First-principles data

Compound & System & Method & Remark & Defect-induced initial-state Al 2p CLS of a single atom at 2.8 Å from the centre of the defect [eV] & Defect-induced initial-state O 1s CLS of a single atom at 3.1 Å from the centre of the defect [eV] & Defect-induced initial-state Al 2p CLS of a single atom at 3.2 Å from the centre of the defect [eV] & Defect-induced initial-state Si 2p CLS of a single atom at 3.2 Å from the centre of the defect [eV] & Defect-induced initial-state O 1s CLS of a single atom at 3.3 Å from the centre of the defect [eV] & Defect-induced initial-state Si 2p CLS of a single atom at 3.3 Å from the centre of the defect [eV] \\
\hline
a-Al2O3-coated a-SiO2 & interstitial H (charge -1; 1.4 Å into the amorphous SiO2 from the interface; nearest its centre are H at 0.0 Å, Al at 1.6 Å and O at 2.3 Å) in a stack & PBEsol on HSE06 geometries & atoms' shifts narrowly missed their lab check; one small model of the interface & -0.33 & -0.57 & -0.45 & -0.41 & -0.34 & -0.36 \\